Simulation summary

| formula | space group | functional | remark | energy release (−ΔE) for reaction with water ice [eV per molecule] |
|---|---|---|---|---|
| BeCrP2O7 | P21 | r²SCAN+U | the crystal is unstable | 1.69 |